We ran ωB97X-D3(BJ) on gaseous LuI3⁻ (doublet, anion of: lutetium triiodide) and found that its central atom–ligand distance d(Lu–I) is 2.788 Å and its I–Lu–I valence angle is 115 deg.